Calculated properties

Crystal  Case  Theory  Remark  Result
Br_Ni defect 4.0 Å beneath the Ni/Si-terminated (111) surface of NiSi  axes chosen so that b < a < c  rev-vdW-DF2  metastable, as a structure with a displaced host atom lies over 1 eV lower  Br height above the topmost atoms of the clean surface -3.52 Å; off-site displacement of Br 0.72 Å; shortest Br–Ni distance 2.29 Å; shortest Br–Si distance 2.47 Å; net Bader charge of Br -0.59 e; largest atomic displacement in the host lattice 1.08 Å
[Cu(SO3)(H2O)]⁻(aq)  linear, singlet, ligand bound by 1 S; ligand, in any protonation state: sulfite  ωB97M-V/SMD//B3LYP-D4 with no outer waters  -  intrinsic atomic orbital partial charge on copper 0.55 e; IAO fragment charge of the SO3 ligand -1.64 e; total IAO partial charge of the H₂O ligand 0.09 e; max q_IAO(H) 0.446 e